Calculated properties

| formula | space group | system | method | result |
|---|---|---|---|---|
| Os1 Pa1 Y1 | Pnma | (3 0 1) face | DFT (r2SCAN) | work function 3.3 eV |
| Ca1 Ni4 Ta2 | C2/m | - | DFT (r2SCAN) | formation energy per atom -0.2 eV/atom |